Simulation summary

compound  space group  theory  result  experiment
BPH2  P3m1  r2SCAN+rVV10  density ρ 1.69 g/cm^3; decomposition energy (negative if stable) -11 meV atom⁻¹; atomization energy per atom 3.89 eV/atom  -
RbBaTiNbO6  R3m  DFT-r2SCAN  density ρ 5.71 g/cm^3; decomposition energy (negative if stable) 28 meV atom⁻¹; atomization energy per atom 6.14 eV/atom  -
WSiP3  P3m1  rev-vdW-DF2  density ρ 5.63 g/cm^3; decomposition energy (negative if stable) 20 meV atom⁻¹  -
ZrGe2O6  P-31m  DFT-r2SCAN  density ρ 5.87 g/cm^3; decomposition energy (negative if stable) 35 meV atom⁻¹; atomization energy per atom 5.83 eV/atom  -
ZrMo6O20  C2  rev-vdW-DF2  density ρ 4.22 g/cm^3  -
ThMgRh2  Fm-3m  r2SCAN+rVV10  density ρ 10.11 g/cm^3; decomposition energy (negative if stable) 82 meV atom⁻¹; atomization energy per atom 5.60 eV/atom; density of states at the Fermi energy 0.49 per eV per atom  -
La4OsCI2  P-3m1  DFT-r2SCAN  density ρ 7.04 g/cm^3; decomposition energy (negative if stable) 47 meV atom⁻¹; atomization energy per atom 5.09 eV/atom; density of states at the Fermi energy 0.47 per eV per atom  -
Tl3Cu2V2O8  P-1  r2SCAN+U  density ρ 6.47 g/cm^3  -
K2Cu3Se3  C2/m  r2SCAN+rVV10  density ρ 4.62 g/cm^3; decomposition energy (negative if stable) 27 meV atom⁻¹; atomization energy per atom 3.49 eV/atom; density of states at the Fermi energy 0.40 per eV per atom  -
NaAuS  C2/m  DFT-r2SCAN  density ρ 5.47 g/cm^3; decomposition energy (negative if stable) 32 meV atom⁻¹; atomization energy per atom 3.24 eV/atom  -
NiSi5P4  I-4  DFT-r2SCAN  density ρ 3.01 g/cm^3; decomposition energy (negative if stable) 13 meV atom⁻¹; atomization energy per atom 4.39 eV/atom  -
CsIO3  I4cm  DFT-r2SCAN  density ρ 4.96 g/cm^3; decomposition energy (negative if stable) -82 meV atom⁻¹; atomization energy per atom 3.11 eV/atom  CsIO3 (cubic, Pm-3m): density = 4.85 g/cm³
HfSnO3  R3m  DFT-r2SCAN  density ρ 7.97 g/cm^3; decomposition energy (negative if stable) 144 meV atom⁻¹; atomization energy per atom 6.33 eV/atom  -
Mg2BeTeSe2  Imm2  r2SCAN+rVV10  density ρ 3.82 g/cm^3; decomposition energy (negative if stable) 49 meV atom⁻¹; atomization energy per atom 3.67 eV/atom  -
NaBiW2O8  I-4  r2SCAN+rVV10  density ρ 7.75 g/cm^3; decomposition energy (negative if stable) -13 meV atom⁻¹; atomization energy per atom 5.80 eV/atom  -
CoNiSi  C2/m  DFT-r2SCAN  density ρ 7.61 g/cm^3; decomposition energy (negative if stable) 79 meV atom⁻¹; atomization energy per atom 5.03 eV/atom; density of states at the Fermi energy 0.54 per eV per atom  -
Rb4NaGaP2  Ibam  DFT-PBEsol  density ρ 2.52 g/cm^3; decomposition energy (negative if stable) 45 meV atom⁻¹; density of states at the Fermi energy 0.28 per eV per atom  -
V2O5  Cc  r2SCAN+D4  density ρ 3.31 g/cm^3; decomposition energy (negative if stable) 20 meV atom⁻¹  V2O5 (rhombic, Pmmn): density = 3.357 g/cm³ (291 K)
Tl2GaGe2Si2BO12  I-4  DFT-r2SCAN  density ρ 5.07 g/cm^3; decomposition energy (negative if stable) 21 meV atom⁻¹; atomization energy per atom 5.38 eV/atom  -
Na6CaLaTe2  P4/nmm  DFT-r2SCAN  density ρ 2.55 g/cm^3; decomposition energy (negative if stable) 59 meV atom⁻¹; atomization energy per atom 2.40 eV/atom; density of states at the Fermi energy 0.45 per eV per atom  -
LiNi4Be3  Im-3m  DFT-r2SCAN  density ρ 6.25 g/cm^3; decomposition energy (negative if stable) 33 meV atom⁻¹; atomization energy per atom 4.26 eV/atom; density of states at the Fermi energy 0.17 per eV per atom  -
CsK2Ag3P2  R-3m  r2SCAN+rVV10  density ρ 4.60 g/cm^3; decomposition energy (negative if stable) -23 meV atom⁻¹; atomization energy per atom 2.82 eV/atom  -
Hg2In2Se5  C2  r2SCAN+rVV10  density ρ 6.66 g/cm^3; decomposition energy (negative if stable) 8 meV atom⁻¹; atomization energy per atom 2.75 eV/atom  -
K6MgCl8  P63/mmc  DFT-r2SCAN  density ρ 1.90 g/cm^3; decomposition energy (negative if stable) 21 meV atom⁻¹; atomization energy per atom 3.35 eV/atom  -